[scalar-relativistic r2SCAN] isolated Ni⁰–Kr⁰ atom pair, lowest-energy electronic solution found, vs. two non-interacting atoms (remark: not checked against measurements): interaction energy (2 Å apart) = 1.046 eV, interaction energy (2.2 Å apart) = 0.402 eV, interaction energy (2.4 Å apart) = 0.138 eV, interaction energy (2.6 Å apart) = 0.042 eV, interaction energy (2.8 Å apart) = 0.005 eV
[scalar-relativistic CCSD(T)] isolated Sr⁰–Tl⁰ atom pair, lowest-energy electronic solution found, vs. two non-interacting atoms (remark: not checked against measurements): interaction energy (1 Å apart) = 276.3 eV
[scalar-relativistic CCSD(T)] an isolated pair of neutral Br and Hg atoms, lowest electronic state found, relative to the separate atoms (remark: not checked against measurements): interaction energy (0.5 Å apart) = 3323.8 eV, interaction energy (0.6 Å apart) = 1772.9 eV, interaction energy (0.7 Å apart) = 1027.3 eV, interaction energy (0.8 Å apart) = 624.0 eV, interaction energy (0.9 Å apart) = 384.4 eV, interaction energy (1 Å apart) = 239.1 eV
[scalar-relativistic Hartree-Fock] an isolated pair of neutral Mn and W atoms, lowest electronic state found, relative to the separate atoms (remark: not checked against measurements; lacks spin-orbit coupling, which matters here): interaction energy (1 Å apart) = 131.4 eV, interaction energy (1.1 Å apart) = 80.76 eV, interaction energy (1.2 Å apart) = 51.33 eV, interaction energy (1.3 Å apart) = 33.79 eV, interaction energy (1.4 Å apart) = 23.01 eV, interaction energy (1.5 Å apart) = 16.27 eV
[scalar-relativistic MP2] isolated Sr⁰–Sb⁰ atom pair, lowest-energy electronic solution found, vs. two non-interacting atoms (remark: not checked against measurements): interaction energy (1.5 Å apart) = 37.67 eV, interaction energy (1.6 Å apart) = 26.25 eV, interaction energy (1.8 Å apart) = 12.89 eV, interaction energy (2 Å apart) = 6.248 eV, interaction energy (2.2 Å apart) = 2.731 eV, interaction energy (2.4 Å apart) = 1.074 eV
[scalar-relativistic PBE0] isolated P⁰–Zn⁰ atom pair, lowest-energy electronic solution found, vs. two non-interacting atoms (remark: not checked against measurements): interaction energy (0.5 Å apart) = 875.3 eV, interaction energy (0.6 Å apart) = 504.2 eV, interaction energy (0.7 Å apart) = 283.7 eV, interaction energy (0.8 Å apart) = 164.1 eV, interaction energy (0.9 Å apart) = 99.60 eV, interaction energy (1 Å apart) = 63.31 eV
[scalar-relativistic CCSD(T)] isolated S⁰–W⁰ atom pair, lowest-energy electronic solution found, vs. two non-interacting atoms (remark: not checked against measurements; lacks spin-orbit coupling, which matters here): interaction energy (0.9 Å apart) = 199.7 eV, interaction energy (1 Å apart) = 124.3 eV, interaction energy (1.1 Å apart) = 78.89 eV, interaction energy (1.2 Å apart) = 50.04 eV, interaction energy (1.3 Å apart) = 30.18 eV, interaction energy (1.4 Å apart) = 16.94 eV
[scalar-relativistic r2SCAN] isolated Na⁰–Zr⁰ atom pair, lowest-energy electronic solution found, vs. two non-interacting atoms (remark: not checked against measurements): interaction energy (0.5 Å apart) = 911.0 eV, interaction energy (0.6 Å apart) = 512.2 eV, interaction energy (0.7 Å apart) = 297.9 eV
[scalar-relativistic Hartree-Fock] an isolated pair of neutral Br and Rb atoms, lowest electronic state found, relative to the separate atoms (remark: not checked against measurements): interaction energy (2.2 Å apart) = 0.737 eV, interaction energy (2.4 Å apart) = -1.358 eV
[scalar-relativistic PBE0] an isolated pair of neutral Cr and Re atoms, lowest electronic state found, relative to the separate atoms (remark: not checked against measurements): interaction energy (0.3 Å apart) = 9951.1 eV, interaction energy (0.35 Å apart) = 6623.4 eV, interaction energy (0.4 Å apart) = 4500.7 eV, interaction energy (0.45 Å apart) = 3135.9 eV, interaction energy (0.5 Å apart) = 2246.0 eV, interaction energy (0.6 Å apart) = 1218.9 eV
[scalar-relativistic LDA] isolated Ga⁰–I⁰ atom pair, lowest-energy electronic solution found, vs. two non-interacting atoms (remark: not checked against measurements): interaction energy (0.7 Å apart) = 778.4 eV, interaction energy (0.8 Å apart) = 472.0 eV, interaction energy (0.9 Å apart) = 286.7 eV, interaction energy (1 Å apart) = 176.9 eV, interaction energy (1.1 Å apart) = 111.9 eV, interaction energy (1.2 Å apart) = 72.13 eV
[scalar-relativistic Hartree-Fock] isolated Ga⁰–Au⁰ atom pair, lowest-energy electronic solution found, vs. two non-interacting atoms (remark: not checked against measurements): interaction energy (0.8 Å apart) = 507.1 eV, interaction energy (0.9 Å apart) = 313.3 eV, interaction energy (1 Å apart) = 198.6 eV, interaction energy (1.1 Å apart) = 127.2 eV, interaction energy (1.2 Å apart) = 80.54 eV, interaction energy (1.3 Å apart) = 50.96 eV